orthorhombic RbBa2RuO5 (Immm); r2SCAN meta-GGA; effective electron mass in the a direction 1.6 m₀; electron mass parallel to the c-axis 30 m₀; electron effective mass along the b axis 44 m₀
NbRh3Al2 (P4/mmm); r2SCAN meta-GGA; net magnetization 0.00 μB per atom
monoclinic Ca4CmO(BO3)3 (Cm); r2SCAN meta-GGA; m*h,∥c 9.1 m₀
CoPt3Te8 (C2/m); r2SCAN+rVV10; ε″ (interband, 3 eV) 13; ε″ (interband, 5 eV) 6.7